## Mg2NiSc (Cmcm)
r2SCAN results
heat of formation: -0.17 eV atom⁻¹